With r2SCAN, we obtain for Tm4HgS2 (space group Cmcm) a formation energy of -1.50 eV/atom.

With r2SCAN+rVV10, we obtain for Tm3NiRhIn4 (space group P-6) a formation energy of -0.69 eV/atom.